Calculated properties

crystal	space group	system	functional	result
IrCuGe2 (iridium copper germanide)	Pnnm	-	DFT (r2SCAN)	mean density of states in a window of roughly ±0.2 eV centred on EF 0.332 states/eV per atom
intermetallic W2CoPt	Pmm2	at p = 2 GPa	optB86b-vdW	mean density of states in a window of roughly ±0.2 eV centred on EF 0.581 states/eV per atom; avg. Fermi velocity vF 4.443 10⁵ m/s